First-principles data

We ran r2SCAN on the La-Ni compound La5Ni6 (Cmmm, no. 65) and found that its mean Bader charge on lanthanum atoms is 1.18 e and its mean Bader charge on nickel atoms is -0.99 e. We ran r2SCAN on the Ni-Pd-Zn compound NiPdZn6 (P4/mmm, no. 123) and found that its λ at the reflectance dip is 630 nm and its dip reflectance is 49 %. We ran r2SCAN on barium germanide (BaGe3) (P63/mmc, no. 194) and found that its atomic volume is 26.1 Å3/atom. We ran r2SCAN on copper aluminum silicide (Cu12Al3Si) (P4/mmm, no. 123) (remark: metallic, and in good metals electrons carry most of the heat) and found that its B/G ratio is 2.71, its longitudinal speed of sound is 5.53 km s⁻¹, its S-wave velocity VS is 2.75 km s⁻¹, its mean acoustic wave velocity is 3.09 km s⁻¹, its T_Debye is 402 K and its minimum lattice thermal conductivity is 1.2 W m⁻¹ K⁻¹. We ran r2SCAN on indium gallium chromium sulfide (InGa2CrS6) (C2/c, no. 15) and found that its elastic stiffness C46 is 10.4 GPa. We ran r2SCAN+rVV10 on Tl9CeTe6 (I4/m) and found that its energy above the hull (EAH) is 0.0 meV/atom, its cohesive energy per atom is 3.11 eV atom⁻¹, its D_calc is 8.66 g/cm³ and its energy of formation including the spin-orbit interaction is -0.519 eV atom⁻¹. When calcium palladium oxide (CaPdO3) (P6322, no. 182) is calculated with r2SCAN, the modulus of elasticity in shear is 48.1 GPa, the Young's modulus E is 126 GPa, the ν is 0.31, the D_calc is 4.77 g/cm³, the bulk modulus B is 103 GPa and the universal anisotropy index A^U is 1.0. We ran r2SCAN+rVV10 on cesium rubidium strontium chloride (CsRb2SrCl5) (Immm, no. 71) and found that its n(Cs 5p) per atom summed over filled states is 6.0, its normalized first moment of the occupied Cs 5p projected density of states about the VBM is -6.54 eV, its n(Rb 4p) per atom summed over filled states is 6.0, its normalized first moment of the occupied Rb 4p projected density of states about the VBM is -8.65 eV, its n(Cl 3p) per atom summed over filled states is 5.8 and its normalized first moment of the occupied Cl 3p projected density of states about the VBM is -0.85 eV. When the Ca-Zn-In-Ga compound Ca2Zn4InGa3 (P-4m2, no. 115) is calculated with r2SCAN, the average interband ε₂ between 800 and 2500 nm is 18. We ran r2SCAN+U on cesium barium manganese fluoride (Cs3BaMn2F9) (P-3m1, no. 164) and found that its DOS effective mass md* of the conduction band is 0.46 mₑ, its CB effective density of states at 300 K is 7.9e+18 per cm³, its energy offset of the next same-spin conduction band is 0.98 eV, its density-of-states mass md* for holes is 26 mₑ, its valence band effective density of states Nv at 300 K is 3.4e+21 per cm³ and its valence-band separation Ev1 − Ev2 within the VBM spin channel is 0.00 eV. We ran r2SCAN+rVV10 on thallium mercury palladium bromide (Tl2Hg2PdBr8) (C2/m, no. 12) and found that its normalized first moment of the occupied Pd 4d projected density of states about the VBM is -1.55 eV, its n(Br 4p) per atom summed over filled states is 5.4 and its normalized first moment of the occupied Br 4p projected density of states about the VBM is -2.23 eV. When the Sr-Ca-Cu compound Sr2CaCu9 (R-3m, no. 166) is calculated with r2SCAN, the R(450 nm) is 55 %, the R(550 nm) is 58 %, the R(633 nm) is 67 % and the R(650 nm) is 70 %.